LDA predicts that tetragonal (P42/nmc) ZrO2 co-doped with La on 3.12% and Ga on 3.12% of the cation sites, with compensating vacancies on 1.56% of the O sites (0 GPa, Zr30LaGaO63 quasirandom supercell, single configuration) (remark: not checked against measurements) has a mean optical permittivity of 5.52.

r²SCAN ΔSCF on r²SCAN+rVV10 geometries predicts that a Ga atom (bonded to 3 C, and to O of the surface) of intact adsorbed GaEt3 on a-Al2O3 (7.2 OH/nm²) (at a coverage of 0.90/nm²) (remark: not checked against measurements; one small patch, and a learned potential made the glass; the surface is metastable, as it has a lower form) has a core-level Ga 2p3/2 binding-energy shift (relative to Ga bonded to 3 C in gaseous GaEt3) of -1.77 eV, an initial-state part of the Ga 2p3/2 shift (relative to Ga bonded to 3 C in gaseous GaEt3) of -0.95 eV and a final-state (screening) part of the Ga 2p3/2 shift (relative to Ga bonded to 3 C in gaseous GaEt3) of -0.82 eV.

RPBE//r²SCAN+rVV10 gives the reaction O-H* + Hf(NEtMe)4 → O-Hf(NEtMe)3* + HNEtMe (first ligand exchange) on hydroxylated hexagonal La2O3(0001), with 10.0 OH per nm² (1.20 nm² cell) (remark: not checked against measurements) an adsorption energy before reaction (negative if bound) of 1.22 eV, a reaction energy (from the separated reactants to the separated products) of -0.59 eV, a reaction energy (from the separated reactants to the separated products, at the best site found) of -0.82 eV, a reaction energy (from the separated reactants to the adsorbed products, before desorption) of 0.40 eV and a desorption energy of the gaseous product of -0.99 eV.

r2SCAN predicts that O on N's site in a stack of monoclinic ZrO2(010) between TiN(001) electrodes with 5.5 more O per nm² (interface 1, first electrode layer from the oxide, 5 titanium neighbours, N = 9.2×10¹³ cm⁻²) (remark: one site in one model; only its sign was checked against measurements) has a shift of the electron barrier (positive if the effective work function rises) of -0.01 eV.

CCSD(T)//PBE0-D3(BJ) gives the gas-phase reaction Zn(CF3)Cl → Zn(CF3) + Cl a bond dissociation enthalpy at 298 K of 443.1 kJ/mol.

r²SCAN-D4//ωB97X-D3(BJ) predicts that gaseous SbBr3 (name: antimony tribromide) (remark: not checked against measurements) has a vertical ionization energy of 9.69 eV, an adiabatic ionization energy of 9.55 eV, a vertical electron affinity of 0.71 eV, an adiabatic electron affinity of 2.09 eV and an anion vertical detachment energy of 3.49 eV.

r2SCAN predicts that interstitial H in amorphous In-Ga-Zn-O with an In:Ga:Zn atomic ratio of 1:1:4 (156-atom model no. 1) (remark: a learned potential made the glass; the activation energy is too high, to judge by measurements) has a long-range migration barrier from the deepest site (charge +1) of 1.20 eV.

r2SCAN gives an O atom (bonded to 3 In and 1 Ga; 3.20 Å from the defect) at an O vacancy (charge +2; the missing O was bonded to 3 In and 1 Ga; nearest metals In at 2.4 Å, In at 2.4 Å, In at 2.7 Å, Ga at 3.0 Å and Ga at 3.5 Å) in amorphous indium gallium oxide with an atomic In:Ga ratio of 3:1 (remark: such values missed their lab check; a learned potential made the glass; includes a lasting rearrangement of the glass) a quadrupole coupling C_Q of ¹⁷O of -2.94 MHz and a field-gradient asymmetry η of 0.68.